compound; space group; case; functional; remark; net spin moment [μB per atom]
rhombohedral intermetallic Co4PtNi2; R3m; (11-20) slab, 3.8 Å film; EV93; -; 1.35
tetragonal CoLaBC; P4/nmm; -; HISS; doubtful: the cells may be in different spin or electronic states, so their differences needn't come from the stated change; 0.30